Calculated properties

According to r²SCAN, Li migration by the vacancy mechanism in ZrC (space group Fm-3m) (on Zr's site, paired with a vacancy of Zr, rich limits set by the pure elements or spontaneous vacancies, ignoring other compounds) (remark: this method missed its lab check; diffusion in real samples may be far faster) has a diffusion activation energy at the equilibrium vacancy concentration under Zr-rich conditions of 9.17 eV and a diffusion activation energy at the equilibrium vacancy concentration under C-rich conditions of 8.02 eV. According to r²SCAN, Ca migration by the vacancy mechanism in Zr (space group P63/mmc) (on Zr's site, paired with a vacancy of Zr) (remark: this method missed its lab check on differences between solutes) has a Q with thermal equilibrium vacancies of 2.85 eV and an E_a for diffusion at constant c_v of 0.56 eV. At the PBEsol on r²SCAN geometries level, vacancy-assisted platinum migration in orthorhombic TiSi (space group Pnma, no. 62) (replacing titanium, paired with a titanium vacancy, axes b < c < a, rich limits from the pure elements or spontaneous vacancy formation, competing compounds not considered) (remark: the same calculation in r2SCAN missed its lab check; diffusion in real samples may be far faster) shows a diffusion activation energy at the equilibrium vacancy concentration under Ti-rich conditions of 6.23 eV and a diffusion activation energy at the equilibrium vacancy concentration under Si-rich conditions of 4.52 eV. According to optB86b-vdW on r²SCAN geometries, Pt migration by the vacancy mechanism in V2N (space group P-31m) (on V's site, paired with a vacancy of V, rich limits set by the pure elements or spontaneous vacancies, ignoring other compounds) (remark: the same calculation in r2SCAN missed its lab check; diffusion in real samples may be far faster) has a diffusion activation energy at the equilibrium vacancy concentration under V-rich conditions of 4.98 eV and a diffusion activation energy at the equilibrium vacancy concentration under N-rich conditions of 3.33 eV. According to optB86b-vdW on r²SCAN geometries, vacancy-assisted silicon migration in cubic AuAl2 (space group Fm-3m, no. 225) (at an Al lattice site with a paired Al vacancy, rich limits bounded by the pure elements or by spontaneously forming vacancies, no competing compounds included) (remark: the same calculation in r2SCAN missed its lab check; diffusion in real samples may be far faster) has a diffusion activation energy at the equilibrium vacancy concentration under Au-rich conditions of 1.94 eV and a diffusion activation energy at the equilibrium vacancy concentration under Al-rich conditions of 2.60 eV. According to r²SCAN, vacancy-assisted tungsten migration in cubic Au (space group Fm-3m, no. 225) (replacing gold, with a gold-site vacancy as its partner) (remark: this method missed its lab check on differences between solutes) has a Q with thermal equilibrium vacancies of 1.83 eV and an E_a for diffusion at constant c_v of 1.40 eV. According to PBEsol on r²SCAN geometries, Au migration by the vacancy mechanism in W (space group Pm-3n) (on W's site, paired with a vacancy of W) (remark: the same calculation in r2SCAN missed its lab check on differences between solutes) has a Q with thermal equilibrium vacancies of 6.66 eV and an E_a for diffusion at constant c_v of 2.91 eV. According to r²SCAN, vacancy-assisted lanthanum migration in cubic ScAl (space group Pm-3m, no. 221) (from La_Al plus V_Al, ground-state pair has La moved to the Sc sublattice, rich-limit chemical potentials from the elements or vanishing vacancy formation energy, competing compounds neglected) (remark: this method missed its lab check; the whole cell distorts, so it may depend on the cell's size; may not be converged with the cell's size; an upper bound; diffusion in real samples may be far faster) has a diffusion activation energy at the equilibrium vacancy concentration under Sc-rich conditions of 2.44 eV and a diffusion activation energy at the equilibrium vacancy concentration under Al-rich conditions of 3.42 eV. According to optB86b-vdW on r²SCAN geometries, vacancy-assisted lithium migration in cubic RhAl (space group Pm-3m, no. 221) (at an Al lattice site with a paired Al vacancy, rich limits bounded by the pure elements or by spontaneously forming vacancies, no competing compounds included) (remark: the same calculation in r2SCAN missed its lab check; may not be converged with the cell's size; diffusion in real samples may be far faster) has a diffusion activation energy at the equilibrium vacancy concentration under Rh-rich conditions of 2.26 eV and a diffusion activation energy at the equilibrium vacancy concentration under Al-rich conditions of 3.99 eV. According to optB86b-vdW on r²SCAN geometries, vacancy-assisted tin migration in hexagonal Pd2Si (space group P-62m, no. 189) (at a Pd lattice site with a paired Pd vacancy, rich limits bounded by the pure elements or by spontaneously forming vacancies, no competing compounds included) (remark: the same calculation in r2SCAN missed its lab check; an upper bound; diffusion in real samples may be far faster) has a diffusion activation energy at the equilibrium vacancy concentration under Pd-rich conditions of 2.63 eV and a diffusion activation energy at the equilibrium vacancy concentration under Si-rich conditions of 1.62 eV. At the RPBE on r²SCAN geometries level, vacancy-assisted lanthanum migration in hexagonal MoC (space group P-6m2, no. 187) (at a Mo lattice site with a paired Mo vacancy, rich limits bounded by the pure elements or by spontaneously forming vacancies, no competing compounds included) (remark: the same calculation in r2SCAN missed its lab check; diffusion in real samples may be far faster) shows a diffusion activation energy at the equilibrium vacancy concentration under Mo-rich conditions of 7.10 eV and a diffusion activation energy at the equilibrium vacancy concentration under C-rich conditions of 6.73 eV. At the r²SCAN level, vacancy-assisted lanthanum migration in cubic Ta (space group Im-3m, no. 229) (replacing tantalum, with a tantalum-site vacancy as its partner) (remark: this method missed its lab check on differences between solutes) shows a Q with thermal equilibrium vacancies of 3.27 eV and an E_a for diffusion at constant c_v of 0.10 eV. According to PBEsol on r²SCAN geometries, vacancy-assisted vanadium migration in hexagonal ZrB2 (space group P6/mmm, no. 191) (at a Zr lattice site with a paired Zr vacancy, rich limits bounded by the pure elements or by spontaneously forming vacancies, no competing compounds included) (remark: the same calculation in r2SCAN missed its lab check; may not be converged with the cell's size; diffusion in real samples may be far faster) has a diffusion activation energy at the equilibrium vacancy concentration under Zr-rich conditions of 11.11 eV and a diffusion activation energy at the equilibrium vacancy concentration under B-rich conditions of 7.87 eV. At the RPBE on r²SCAN geometries level, Hf migration by the vacancy mechanism in TaSi2 (space group P6222) (on Ta's site, paired with a vacancy of Ta, rich limits set by the pure elements or spontaneous vacancies, ignoring other compounds) (remark: the same calculation in r2SCAN missed its lab check; an upper bound; diffusion in real samples may be far faster) shows a diffusion activation energy at the equilibrium vacancy concentration under Ta-rich conditions of 8.30 eV and a diffusion activation energy at the equilibrium vacancy concentration under Si-rich conditions of 6.97 eV. At the RPBE on r²SCAN geometries level, Cr migration by the vacancy mechanism in WC (space group P-6m2) (on W's site, paired with a vacancy of W, rich limits set by the pure elements or spontaneous vacancies, ignoring other compounds) (remark: the same calculation in r2SCAN missed its lab check; diffusion in real samples may be far faster) shows a diffusion activation energy at the equilibrium vacancy concentration under W-rich conditions of 9.67 eV and a diffusion activation energy at the equilibrium vacancy concentration under C-rich conditions of 9.27 eV. At the RPBE on r²SCAN geometries level, vacancy-assisted osmium migration in cubic HfC (space group Fm-3m, no. 225) (at a Hf lattice site with a paired Hf vacancy, rich limits bounded by the pure elements or by spontaneously forming vacancies, no competing compounds included) (remark: the same calculation in r2SCAN missed its lab check; a lower path may be missing; diffusion in real samples may be far faster) shows a diffusion activation energy at the equilibrium vacancy concentration under Hf-rich conditions of 11.11 eV and a diffusion activation energy at the equilibrium vacancy concentration under C-rich conditions of 9.99 eV.